Relaxed structures from a DFT study of these cases:
- an O vacancy with added 2 H near the interface of orthorhombic Hf0.5Zr0.5O2(100) on amorphous Al2O3
- an O vacancy near the interface of orthorhombic Hf0.5Zr0.5O2(100) on amorphous Al2O3

They can include metastable forms and reference structures, such as a clean host or a free molecule. Learned potentials proposed many of the starting structures, and made any amorphous part.

A periodic cell (Al54H2Hf25O180Zr25, charge +2), relaxed in r2SCAN:
286
Lattice="11.3069 0 0 0.0483 11.343 0 0 0 24.4208" pbc="T T T"
O 6.203 1.582 0.091
O 7.107 3.958 0.052
O 3.62 8.183 0.107
O 7.5 8.713 0.118
O 4.485 10.774 0.088
O 1.397 3.404 0.171
O 4.69 4.477 0.218
O 8.617 6.127 0.154
O 10.073 10.09 0.375
O 8.964 2.172 0.473
O 11.125 6.451 0.519
O 1.802 10.981 0.531
Zr 6.426 11.076 0.915
Zr 4.139 6.383 1.04
Zr 1.911 1.639 1.132
Zr 8.865 4.26 1.135
Zr 11.095 8.327 1.214
Hf 5.54 3.034 1.448
Hf 1.074 5.066 1.407
Hf 3.245 9.731 1.45
Hf 9.869 0.622 1.533
Hf 7.539 7.219 1.491
O 3.786 1.813 1.811
O 8.167 10.95 1.968
O 10.65 4.031 2.064
O 1.54 8.595 2.065
O 5.92 6.18 2.229
O 9.439 7.925 2.418
O 0.408 1.139 2.495
O 2.792 5.64 2.525
O 5.083 10.211 2.469
O 7.307 3.413 2.557
O 6.066 1.212 2.699
O 3.857 8 2.735
O 1.632 3.393 2.784
O 8.368 5.675 2.791
O 10.576 10.273 2.854
O 0.37 6.398 3.111
O 7.091 8.542 3.11
O 2.639 10.938 3.126
O 9.39 1.765 3.209
O 4.874 3.938 3.215
Zr 4.344 0.648 3.702
Zr 8.797 9.668 3.686
Zr 11.145 2.894 3.764
Zr 6.586 5.133 3.848
Zr 2.106 7.432 3.777
Hf 7.552 1.85 4.05
Hf 3.067 4.093 4.098
Hf 9.873 6.389 4.059
Hf 5.317 8.665 4.072
Hf 0.799 10.903 4.086
O 3.173 2.029 4.636
O 7.713 11.122 4.629
O 10.001 4.35 4.657
O 5.442 6.624 4.706
O 0.941 8.867 4.656
O 0.15 1.286 5.136
O 2.412 5.831 5.134
O 9.212 8.11 5.098
O 4.683 10.398 5.13
O 6.939 3.535 5.181
O 5.794 1.312 5.364
O 1.299 3.567 5.409
O 8.083 5.847 5.383
O 3.547 8.136 5.393
O 10.362 10.384 5.437
O 8.85 2.031 5.824
O 4.344 4.303 5.842
O 11.117 6.576 5.827
O 6.618 8.863 5.812
O 2.08 11.089 5.849
Zr 1.942 1.803 6.394
Zr 8.769 4.087 6.37
Zr 4.225 6.373 6.392
Zr 11.006 8.641 6.39
Zr 6.515 10.916 6.365
Hf 9.989 0.629 6.716
Hf 5.486 2.878 6.713
Hf 0.966 5.159 6.716
Hf 7.762 7.443 6.695
Hf 3.253 9.714 6.727
O 3.779 1.73 7.309
O 10.586 3.992 7.317
O 6.084 6.278 7.277
O 1.541 8.591 7.312
O 8.321 10.842 7.314
O 7.262 3.412 7.748
O 2.727 5.678 7.722
O 0.455 1.121 7.76
O 9.509 7.966 7.779
O 5.048 10.219 7.816
O 6.144 1.167 8.031
O 8.49 5.659 7.984
O 3.927 7.954 8.027
O 10.654 10.207 8.043
O 1.616 3.4 8.057
O 9.396 1.787 8.496
O 4.903 4.009 8.487
O 0.372 6.303 8.483
O 7.154 8.551 8.465
O 2.688 10.802 8.526
Zr 6.691 5.114 8.93
Zr 4.382 0.619 9.04
Zr 11.106 2.89 9.044
Zr 2.123 7.403 8.998
Zr 8.843 9.733 9.062
Hf 0.821 10.827 9.303
Hf 7.589 1.863 9.398
Hf 3.101 4.015 9.353
Hf 9.879 6.428 9.354
Hf 5.359 8.703 9.36
O 3.181 1.985 9.947
O 5.437 6.571 9.859
O 0.912 8.798 9.952
O 7.709 11.188 9.971
O 10.102 4.422 10.071
O 2.442 5.739 10.243
O 0.158 1.202 10.325
O 7.018 3.611 10.337
O 9.277 8.148 10.443
O 8.017 5.944 10.543
O 4.718 10.365 10.524
O 5.731 1.378 10.726
O 1.284 3.484 10.726
O 3.517 8.054 10.685
O 10.338 10.437 10.667
H 5.856 6.661 10.777
O 6.749 8.887 11.035
O 8.87 2.081 11.156
O 2.062 10.913 11.225
O 4.315 4.229 11.251
O 11.031 6.643 11.256
Zr 1.879 1.567 11.535
Zr 8.559 4.212 11.664
Zr 3.88 6.23 11.72
Zr 11.044 8.742 11.652
Zr 6.525 10.881 11.71
Hf 0.641 4.996 11.897
Hf 7.882 7.463 11.977
Hf 10.008 0.716 12.067
Hf 3.371 9.548 12.118
Hf 5.296 2.73 12.261
O 5.841 6.789 12.251
O 8.457 10.762 12.64
O 10.346 4.098 12.732
O 2.15 5.98 12.729
O 3.398 1.948 12.799
O 1.435 8.601 12.845
O 0.384 1.63 12.931
O 7.083 3.384 12.987
O 8.258 5.775 13.122
O 6.083 0.884 13.226
O 9.509 8.188 13.235
O 5.205 9.712 13.175
O 10.928 10.365 13.311
O 3.75 7.639 13.441
H 7.206 8.132 13.722
Al 5.553 7.737 13.838
O 9.43 1.913 13.907
O 1.307 3.887 13.863
O 2.883 10.437 13.91
Al 10.949 2.94 13.993
Al 9.262 9.895 14.034
O 4.364 3.828 14.098
Al 2.024 7.157 14.116
Al 2.84 2.93 14.182
Al 1.208 9.926 14.269
Al 7.941 2.708 14.363
O 0.236 6.396 14.549
O 5.893 6.057 14.743
Al 6.496 0.261 14.829
Al 7.644 5.693 14.787
Al 10.111 7.391 14.824
Al 4.254 9.937 15.006
Al 4.431 5.171 15.208
O 7.949 10.495 15.173
O 2.712 5.797 15.316
O 1.618 8.437 15.337
O 8.132 4.113 15.421
Al 0.937 4.952 15.432
O 5.343 8.503 15.445
O 7.051 1.758 15.479
O 10.182 9.065 15.489
O 2.266 2.215 15.583
O 10.807 3.823 15.622
O 8.811 6.658 15.734
O 0.819 11.011 15.678
O 5.147 11.277 15.79
Al 1.643 0.977 16.544
O 3.29 9.924 16.521
Al 9.379 3.925 16.712
Al 11.117 9.99 16.692
O 4.416 4.868 16.947
Al 8.276 10.251 16.925
Al 6.122 8.126 17.001
Al 2.275 8.634 16.993
Al 7.333 1.941 17.184
O 1.171 5.213 17.242
O 9.077 2.279 17.335
O 7.854 8.611 17.337
O 6.633 6.427 17.409
Al 2.917 5.631 17.54
O 9.845 10.871 17.469
Al 4.37 11.004 17.483
O 7.308 0.228 17.692
Al 8.546 6.879 17.704
O 2.811 0.658 17.837
O 0.45 1.373 17.798
O 6.445 3.206 17.831
O 3.137 7.352 17.777
Al 5.921 4.831 17.902
O 0.812 9.189 17.885
O 5.346 9.398 17.92
O 9.021 5.079 17.988
O 10.346 7.178 18.235
Al 10.09 1.146 18.314
Al 0.206 5.859 18.595
O 5.09 0.305 18.98
Al 1.659 1.093 19.186
O 3.132 5.338 19.334
Al 0.069 8.331 19.328
Al 6.918 0.091 19.421
O 1.233 6.986 19.487
Al 5.022 9.205 19.611
O 5.864 4.917 19.665
O 7.991 6.804 19.702
O 10.215 2.149 19.815
O 1.694 2.849 19.758
O 10.86 4.756 19.798
Al 3.077 7.236 19.789
O 3.241 9.195 19.844
O 8.838 0.2 19.921
O 5.009 7.468 19.873
Al 9.052 5.135 19.972
O 0.542 11.193 19.995
O 9.84 8.904 20.141
O 6.839 1.616 20.329
O 4.468 2.82 20.331
O 8.114 3.709 20.315
Al 3.075 3.87 20.268
Al 6.316 6.437 20.337
O 6.449 10.015 20.335
Al 4.463 1.068 20.428
Al 0.108 3.226 20.431
O 2.785 0.536 20.498
Al 6.28 3.364 20.484
Al 8.613 1.994 20.632
Al 2.07 10.239 20.746
Al 10.267 10.593 20.659
O 0.838 8.936 20.978
Al 8.909 7.705 21.142
O 9.309 6.001 21.574
O 3.043 7.173 21.806
O 5.021 0.294 21.951
O 2.537 4.296 21.952
O 7.745 8.71 22.043
O 0.232 2.774 22.137
O 6.422 6.246 22.075
Al 6.338 10.296 22.088
O 6.238 3.5 22.289
O 8.746 2.055 22.397
O 0.466 6.351 22.443
Al 0.278 8.11 22.414
O 2.787 10.106 22.42
O 10.286 10.579 22.408
O 5.3 8.899 22.541
Al 2.129 5.903 22.642
Al 3.597 8.561 22.798
Al 1.809 2.983 22.925
O 9.872 7.995 22.911
Al 3.66 0.146 23.093
Al 6.584 7.778 23.105
Al 10.058 6.005 23.291
O 2.743 1.598 23.397
Al 7.307 2.477 23.404
Al 10.193 2.471 23.41
Al 6.052 4.969 23.397
Al 8.85 9.591 23.402
O 7.443 10.884 23.37
O 10.031 4.227 23.773
O 0.819 8.944 23.832
Al 0.249 10.686 23.814
O 11.148 1.104 24.234
O 5.921 6.682 24.331
O 2.412 5.84 24.375

A periodic cell (Al54H2Hf25O180Zr25), relaxed in r2SCAN:
286
Lattice="11.3069 0 0 0.0483 11.343 0 0 0 24.4208" pbc="T T T"
O 7.106 3.967 0.03
O 6.193 1.599 0.077
O 3.619 8.189 0.099
O 7.516 8.693 0.095
O 4.482 10.779 0.078
O 1.402 3.409 0.16
O 4.686 4.48 0.199
O 8.62 6.123 0.155
O 10.071 10.087 0.377
O 8.963 2.179 0.476
O 11.127 6.456 0.506
O 1.801 10.991 0.516
Zr 6.411 11.105 0.927
Zr 4.136 6.39 1.033
Zr 1.903 1.646 1.132
Zr 8.855 4.26 1.142
Zr 11.089 8.323 1.224
Hf 5.531 3.05 1.445
Hf 1.072 5.071 1.405
Hf 3.242 9.741 1.446
Hf 9.86 0.627 1.54
Hf 7.539 7.223 1.49
O 3.779 1.827 1.792
O 8.155 10.954 1.952
O 10.645 4.044 2.057
O 1.536 8.611 2.057
O 5.919 6.174 2.206
O 9.427 7.933 2.409
O 0.4 1.149 2.49
O 7.295 3.424 2.548
O 2.784 5.652 2.515
O 5.075 10.226 2.459
O 6.055 1.226 2.691
O 3.852 8.012 2.722
O 1.62 3.408 2.779
O 8.358 5.683 2.789
O 10.556 10.289 2.862
O 0.358 6.422 3.09
O 7.077 8.549 3.094
O 2.629 10.955 3.111
O 9.376 1.778 3.203
O 4.86 3.949 3.204
Zr 4.334 0.66 3.712
Zr 8.782 9.674 3.702
Zr 11.132 2.909 3.777
Zr 2.099 7.449 3.78
Zr 6.573 5.147 3.856
Hf 7.542 1.862 4.065
Hf 3.056 4.104 4.105
Hf 9.867 6.39 4.069
Hf 5.309 8.676 4.077
Hf 0.79 10.915 4.096
O 3.155 2.04 4.618
O 0.927 8.877 4.644
O 7.699 11.135 4.615
O 9.983 4.357 4.652
O 5.418 6.633 4.68
O 0.128 1.298 5.129
O 2.393 5.845 5.124
O 9.197 8.117 5.086
O 4.669 10.412 5.114
O 6.92 3.551 5.178
O 5.784 1.326 5.362
O 1.29 3.576 5.405
O 8.074 5.856 5.38
O 3.535 8.152 5.379
O 10.354 10.392 5.442
O 8.825 2.042 5.822
O 4.326 4.314 5.835
O 11.109 6.588 5.813
O 6.604 8.872 5.796
O 2.068 11.101 5.835
Zr 1.93 1.81 6.407
Zr 8.726 4.107 6.41
Zr 4.207 6.392 6.402
Zr 10.99 8.652 6.409
Zr 6.484 10.926 6.383
Hf 9.959 0.635 6.729
Hf 5.472 2.897 6.736
Hf 0.951 5.172 6.726
Hf 7.743 7.447 6.709
Hf 3.241 9.722 6.745
O 6.061 6.281 7.239
O 3.769 1.729 7.286
O 10.564 4.018 7.3
O 1.518 8.61 7.308
O 8.293 10.837 7.3
O 0.435 1.13 7.745
O 2.717 5.69 7.716
O 7.234 3.439 7.758
O 9.496 7.976 7.762
O 5.031 10.227 7.799
O 6.131 1.181 8.032
O 1.595 3.415 8.046
O 8.431 5.696 8
O 3.89 7.982 8.005
O 10.612 10.227 8.056
O 9.372 1.814 8.477
O 4.878 3.997 8.491
O 0.357 6.316 8.468
O 7.13 8.529 8.462
O 2.665 10.816 8.511
Zr 11.086 2.905 9.046
Zr 6.592 5.205 9.018
Zr 2.123 7.403 9.028
Zr 4.381 0.601 9.05
Zr 8.793 9.743 9.092
Hf 9.855 6.437 9.347
Hf 0.801 10.828 9.307
Hf 7.567 1.922 9.402
Hf 3.083 4.018 9.369
Hf 5.344 8.596 9.429
O 5.331 6.557 9.833
O 3.148 1.972 9.903
O 0.886 8.804 9.931
O 10.06 4.423 10.013
O 7.719 11.245 9.956
O 2.411 5.732 10.248
O 0.127 1.213 10.309
O 7.012 3.654 10.352
O 9.267 8.156 10.42
O 4.719 10.367 10.513
O 8.027 5.962 10.566
O 5.709 1.404 10.732
O 1.272 3.489 10.707
O 3.479 8.11 10.686
O 10.325 10.442 10.677
O 6.794 8.968 11.008
O 8.863 2.11 11.15
O 11.025 6.647 11.229
O 2.034 10.926 11.2
O 4.298 4.192 11.252
Zr 1.867 1.579 11.51
Zr 11.032 8.743 11.647
Zr 8.596 4.244 11.668
Zr 4.036 6.244 11.693
Zr 6.51 10.936 11.702
Hf 0.745 5.066 11.882
Hf 7.821 7.48 11.972
Hf 9.996 0.732 12.064
Hf 3.388 9.594 12.136
Hf 5.304 2.757 12.326
O 5.883 6.91 12.308
O 8.449 10.792 12.637
O 10.416 4.13 12.685
O 2.172 6.128 12.673
O 3.39 1.915 12.764
O 1.408 8.66 12.847
O 0.387 1.634 12.918
O 7.101 3.471 13.001
O 8.329 5.806 13.135
O 6.19 0.987 13.226
O 9.513 8.206 13.213
O 5.204 9.938 13.177
O 10.901 10.4 13.325
H 4.283 5.542 13.403
O 3.763 7.867 13.491
O 1.39 3.897 13.835
H 7.215 8.191 13.755
O 9.441 1.958 13.877
Al 10.983 2.97 13.95
Al 5.573 7.633 13.927
O 2.845 10.508 13.915
Al 9.244 9.898 14.017
Al 2.068 7.212 14.09
Al 2.867 2.825 14.208
Al 7.932 2.704 14.344
O 4.499 3.484 14.306
Al 1.187 9.953 14.253
O 0.249 6.403 14.508
Al 6.496 0.273 14.812
Al 7.724 5.671 14.788
O 6.006 6.048 14.839
Al 10.121 7.387 14.781
Al 4.262 9.948 14.947
Al 4.468 5.112 15.018
O 7.95 10.508 15.171
O 2.718 5.803 15.323
O 1.588 8.451 15.336
O 8.168 4.09 15.433
Al 0.969 4.971 15.384
O 5.388 8.535 15.447
O 7.087 1.75 15.493
O 10.155 9.051 15.484
O 2.16 2.171 15.572
O 10.842 3.834 15.586
O 0.788 10.987 15.697
O 8.866 6.641 15.753
O 5.146 11.295 15.776
O 3.309 9.917 16.489
Al 1.612 0.933 16.557
Al 9.429 3.916 16.697
Al 11.101 9.944 16.688
O 4.458 4.886 16.841
Al 8.281 10.255 16.911
Al 6.149 8.126 16.998
Al 2.277 8.645 16.969
Al 7.354 1.955 17.186
O 1.176 5.22 17.212
O 9.103 2.279 17.347
O 7.877 8.613 17.338
Al 2.949 5.643 17.401
O 6.66 6.441 17.453
O 9.851 10.851 17.481
Al 4.38 10.999 17.454
O 7.326 0.237 17.696
Al 8.571 6.871 17.689
O 2.804 0.631 17.835
O 0.446 1.355 17.824
O 3.139 7.359 17.751
O 6.457 3.201 17.866
Al 5.911 4.834 17.855
O 0.821 9.181 17.892
O 5.363 9.401 17.915
O 9.056 5.067 17.982
O 10.365 7.169 18.249
Al 10.086 1.127 18.325
Al 0.238 5.849 18.579
O 5.093 0.309 18.964
Al 1.664 1.08 19.189
O 3.148 5.324 19.25
Al 0.084 8.317 19.332
Al 6.917 0.091 19.411
O 1.251 6.975 19.49
O 5.86 4.921 19.636
Al 5.024 9.204 19.599
O 8.015 6.798 19.704
Al 3.093 7.212 19.727
O 10.22 2.141 19.827
O 1.702 2.836 19.755
O 10.885 4.751 19.791
O 3.246 9.188 19.83
O 8.846 0.197 19.924
O 5.018 7.468 19.857
Al 9.073 5.131 19.955
O 0.552 11.184 20.013
O 9.854 8.897 20.145
Al 3.082 3.88 20.221
O 6.845 1.613 20.327
O 4.469 2.819 20.305
O 8.124 3.711 20.304
Al 6.33 6.433 20.304
O 6.445 10.021 20.333
Al 4.467 1.067 20.415
Al 0.118 3.22 20.427
Al 6.285 3.368 20.439
O 2.795 0.526 20.496
Al 8.616 1.996 20.632
Al 2.079 10.225 20.741
Al 10.271 10.584 20.662
O 0.848 8.924 20.983
Al 8.92 7.694 21.14
O 9.327 5.99 21.57
O 3.065 7.163 21.796
O 5.023 0.299 21.945
O 2.541 4.3 21.92
O 7.754 8.711 22.027
O 0.234 2.778 22.137
O 6.434 6.248 22.05
Al 6.338 10.301 22.086
O 6.233 3.509 22.259
O 8.741 2.06 22.398
O 0.476 6.349 22.439
Al 0.283 8.106 22.419
O 2.797 10.096 22.412
O 10.282 10.576 22.41
O 5.308 8.899 22.534
Al 2.14 5.903 22.627
Al 3.607 8.551 22.787
Al 1.817 2.992 22.912
O 9.875 7.988 22.905
Al 3.657 0.147 23.082
Al 6.594 7.775 23.087
Al 10.062 6.001 23.291
O 2.742 1.601 23.379
Al 7.29 2.492 23.383
Al 10.189 2.475 23.414
Al 6.047 4.976 23.376
Al 8.847 9.587 23.402
O 7.439 10.881 23.371
O 10.033 4.227 23.774
O 0.815 8.947 23.833
Al 0.242 10.686 23.819
O 11.139 1.105 24.232
O 5.911 6.682 24.305
O 2.413 5.839 24.362

A periodic cell (Al54H2Hf25O180Zr25, charge +1, net moment 1 μB), relaxed in r2SCAN:
286
Lattice="11.3069 0 0 0.0483 11.343 0 0 0 24.4208" pbc="T T T"
O 6.193 1.594 0.089
O 7.099 3.97 0.063
O 3.615 8.193 0.102
O 7.505 8.71 0.106
O 4.478 10.781 0.083
O 1.39 3.414 0.169
O 4.682 4.485 0.211
O 8.612 6.131 0.151
O 10.068 10.098 0.371
O 8.939 2.178 0.458
O 11.118 6.459 0.512
O 1.793 10.994 0.526
Zr 6.412 11.095 0.927
Zr 4.132 6.393 1.04
Zr 1.9 1.65 1.138
Zr 8.856 4.269 1.141
Zr 11.085 8.335 1.215
Hf 5.531 3.045 1.45
Hf 1.066 5.074 1.411
Hf 3.236 9.74 1.447
Hf 9.857 0.629 1.536
Hf 7.532 7.225 1.491
O 3.777 1.822 1.802
O 8.158 10.952 1.957
O 10.641 4.032 2.06
O 1.532 8.599 2.057
O 5.916 6.174 2.219
O 9.429 7.931 2.409
O 0.396 1.144 2.494
O 2.785 5.644 2.522
O 5.073 10.218 2.462
O 7.298 3.418 2.563
O 6.056 1.218 2.694
O 3.85 8.004 2.722
O 1.618 3.4 2.78
O 8.357 5.681 2.786
O 10.562 10.281 2.848
O 0.36 6.401 3.1
O 7.079 8.546 3.099
O 2.628 10.944 3.117
O 9.374 1.77 3.204
O 4.862 3.94 3.213
Zr 4.335 0.651 3.708
Zr 8.788 9.668 3.693
Zr 11.131 2.9 3.774
Zr 2.098 7.436 3.776
Zr 6.575 5.137 3.853
Hf 7.54 1.854 4.063
Hf 3.055 4.093 4.102
Hf 9.864 6.383 4.064
Hf 5.308 8.665 4.072
Hf 0.788 10.905 4.088
O 3.151 2.027 4.62
O 0.923 8.866 4.641
O 7.699 11.124 4.617
O 9.979 4.347 4.656
O 5.42 6.622 4.689
O 0.128 1.286 5.133
O 2.393 5.832 5.127
O 9.196 8.107 5.085
O 4.669 10.398 5.117
O 6.919 3.542 5.192
O 5.781 1.314 5.356
O 1.285 3.564 5.402
O 8.074 5.844 5.379
O 3.532 8.136 5.373
O 10.348 10.381 5.429
O 8.825 2.03 5.828
O 4.322 4.296 5.838
O 11.105 6.575 5.814
O 6.601 8.857 5.801
O 2.063 11.085 5.838
Zr 1.93 1.796 6.395
Zr 8.729 4.096 6.403
Zr 4.207 6.374 6.394
Zr 10.989 8.64 6.392
Zr 6.492 10.911 6.37
Hf 9.966 0.622 6.717
Hf 5.478 2.882 6.728
Hf 0.948 5.157 6.714
Hf 7.742 7.433 6.701
Hf 3.241 9.703 6.728
O 6.062 6.262 7.247
O 3.771 1.708 7.285
O 10.563 4.001 7.305
O 1.519 8.586 7.298
O 8.303 10.819 7.297
O 2.714 5.668 7.715
O 0.44 1.113 7.752
O 7.245 3.418 7.778
O 9.499 7.959 7.76
O 5.033 10.204 7.798
O 6.139 1.156 8.014
O 1.596 3.392 8.038
O 8.427 5.679 8
O 3.891 7.963 7.996
O 10.629 10.208 8.043
O 9.386 1.783 8.481
O 4.88 3.982 8.479
O 0.355 6.298 8.467
O 7.138 8.515 8.464
O 2.668 10.794 8.512
Zr 4.375 0.578 9.019
Zr 11.093 2.886 9.04
Zr 6.584 5.181 9.01
Zr 2.112 7.395 9.005
Zr 8.815 9.721 9.07
Hf 3.076 4.019 9.344
Hf 9.854 6.416 9.335
Hf 0.804 10.824 9.302
Hf 7.578 1.893 9.381
Hf 5.347 8.589 9.402
O 5.327 6.548 9.823
O 3.177 1.966 9.913
O 0.893 8.8 9.93
O 7.728 11.212 9.948
O 10.058 4.402 10.013
O 2.408 5.731 10.239
O 0.151 1.204 10.326
O 6.956 3.604 10.389
O 9.27 8.134 10.42
O 4.726 10.346 10.524
O 8.024 5.924 10.561
O 5.738 1.352 10.674
O 1.286 3.479 10.704
O 3.476 8.094 10.667
O 10.331 10.434 10.668
O 6.79 8.925 11.016
O 8.871 2.093 11.139
O 4.321 4.21 11.195
O 11.041 6.638 11.226
O 2.063 10.92 11.213
Zr 1.901 1.572 11.518
Zr 4.046 6.26 11.645
Zr 11.034 8.733 11.638
Zr 8.603 4.218 11.665
Zr 6.542 10.884 11.683
Hf 0.753 5.056 11.868
Hf 7.834 7.442 11.964
Hf 10.025 0.733 12.06
Hf 5.384 2.728 12.137
Hf 3.394 9.563 12.121
O 5.877 6.875 12.311
O 8.464 10.796 12.633
O 3.442 2.025 12.744
O 10.419 4.136 12.679
O 2.22 6.052 12.689
O 1.427 8.636 12.834
O 0.413 1.65 12.926
O 7.098 3.421 12.983
O 8.296 5.778 13.136
O 6.113 0.931 13.183
O 9.514 8.198 13.209
O 5.241 9.786 13.199
H 4.315 4.982 13.288
O 10.921 10.392 13.308
O 3.769 7.757 13.44
H 7.242 8.163 13.757
O 9.451 1.973 13.874
O 1.368 3.917 13.866
Al 5.574 7.768 13.869
O 2.88 10.485 13.899
Al 10.983 2.987 13.956
Al 9.257 9.899 14.012
Al 2.066 7.202 14.075
Al 2.863 2.907 14.178
Al 1.208 9.95 14.247
Al 7.948 2.727 14.349
O 4.431 3.755 14.264
O 0.257 6.422 14.518
Al 6.493 0.274 14.784
Al 7.668 5.705 14.788
O 5.927 6.09 14.801
Al 10.116 7.395 14.787
Al 4.257 9.964 14.987
Al 4.444 5.227 15.236
O 7.95 10.51 15.157
O 2.732 5.847 15.319
O 1.627 8.461 15.322
O 8.142 4.122 15.425
Al 0.963 4.996 15.408
O 7.075 1.756 15.457
O 5.349 8.535 15.465
O 10.173 9.065 15.474
O 2.276 2.163 15.551
O 10.831 3.859 15.597
O 8.838 6.663 15.739
O 0.81 11.009 15.675
O 5.156 11.304 15.777
Al 1.645 0.958 16.54
O 3.298 9.949 16.511
Al 9.405 3.942 16.695
Al 11.11 9.98 16.675
Al 8.278 10.272 16.904
O 4.42 4.911 16.973
Al 6.135 8.147 17.009
Al 2.28 8.656 16.974
Al 7.347 1.959 17.16
O 1.179 5.239 17.234
O 9.094 2.295 17.32
O 7.865 8.631 17.333
O 6.649 6.45 17.434
Al 2.917 5.664 17.55
O 9.851 10.879 17.458
Al 4.383 11.025 17.471
O 7.319 0.25 17.686
Al 8.561 6.893 17.69
O 2.815 0.665 17.839
O 0.459 1.383 17.794
O 6.457 3.224 17.807
O 3.136 7.384 17.788
Al 5.935 4.848 17.904
O 0.816 9.2 17.877
O 5.353 9.419 17.927
O 9.045 5.091 17.983
O 10.351 7.197 18.235
Al 10.096 1.156 18.299
Al 0.206 5.874 18.588
O 5.097 0.337 18.969
Al 1.664 1.106 19.181
O 3.131 5.359 19.344
Al 0.074 8.347 19.324
Al 6.919 0.111 19.411
O 1.232 6.999 19.488
Al 5.026 9.216 19.615
O 5.873 4.925 19.667
O 8.002 6.814 19.706
O 10.22 2.16 19.804
O 1.7 2.862 19.755
O 10.869 4.77 19.797
Al 3.076 7.255 19.794
O 8.841 0.213 19.918
O 5.015 7.48 19.875
O 3.248 9.209 19.856
Al 9.06 5.148 19.969
O 0.547 11.206 19.995
O 9.845 8.916 20.142
O 6.844 1.632 20.327
O 4.472 2.838 20.339
O 8.122 3.722 20.311
Al 3.077 3.887 20.27
Al 6.324 6.448 20.333
O 6.446 10.039 20.334
Al 4.467 1.083 20.424
Al 0.111 3.236 20.426
O 2.789 0.551 20.496
Al 6.288 3.378 20.496
Al 8.618 2.006 20.625
Al 2.072 10.255 20.747
Al 10.268 10.606 20.657
O 0.842 8.949 20.977
Al 8.914 7.715 21.144
O 9.315 6.009 21.575
O 3.044 7.186 21.807
O 5.02 0.309 21.95
O 2.535 4.31 21.953
O 7.742 8.721 22.033
O 0.233 2.785 22.133
O 6.425 6.253 22.073
Al 6.337 10.312 22.088
O 6.253 3.508 22.297
O 8.751 2.064 22.389
O 0.466 6.364 22.439
Al 0.276 8.123 22.411
O 2.785 10.121 22.42
O 10.287 10.592 22.406
O 5.3 8.911 22.536
Al 2.128 5.917 22.644
Al 3.597 8.576 22.797
Al 1.807 2.997 22.926
O 9.87 8.007 22.904
Al 3.658 0.162 23.092
Al 6.584 7.788 23.1
Al 10.056 6.013 23.294
O 2.738 1.611 23.393
Al 7.325 2.483 23.424
Al 10.192 2.481 23.406
Al 6.05 4.978 23.401
Al 8.844 9.601 23.402
O 7.44 10.893 23.37
O 10.027 4.234 23.773
O 0.814 8.955 23.83
Al 0.244 10.697 23.816
O 11.137 1.117 24.236
O 5.911 6.693 24.325
O 2.404 5.85 24.375
